First-principles data

compound & symmetry & method & result \\
\hline
Cu1 O6 Ra2 W1 & I4/mmm, tetragonal & r2SCAN shifted to the HSE06 gap & long-wavelength index of refraction 2.19; optical dielectric constant 4.80; refractive index n (λ = 589 nm) 2.28; birefringence Δn at long wavelengths 0.200; birefringence at 589 nm 0.274; V-number 16 \\
glaserite-type Rb3Lu(PO4)2 & - & r2SCAN & electric field gradient (EFG) Vzz at lutetium nuclei 6.65 ×10²¹ V/m²; asymmetry parameter of the electric field gradient at Lu 0.00; absolute value of eQV_zz/h at the lutetium nucleus 561 MHz; highest nuclear quadrupole resonance frequency of lutetium 120 MHz; electric field gradient (EFG) Vzz at phosphorus nuclei -2.43 ×10²¹ V/m²; asymmetry parameter of the electric field gradient at P 0.00 \\
Pb2PtNpO6 & C2/m & r2SCAN & theoretical band-gap energy 0.9 eV \\
Cu1 Fe8 & I4/mmm, tetragonal & r2SCAN & C11 199 GPa; C12 177 GPa; C13 150 GPa; C33 197 GPa; C44 110 GPa; C66 88.3 GPa \\